First-principles data

Formula, Space group, Functional, Result
Heusler SnFeCo2(100) surface, -, r²SCAN, electron work function 4.34 eV
Zn3PtLi(001) surface, "Cmcm, no. 63", r²SCAN, surface energy 1.13 J m⁻²
SnCrLiO4, "Imma, no. 74", HSE06, calculated direct gap Eg^dir 4.39 eV; density 5.13 g/cm^3; decomposition energy (negative if stable) 23 meV/atom
TaNiO4, "Cmmm, no. 65", r²SCAN, shear modulus G 93 GPa; Young's modulus of elasticity 242 GPa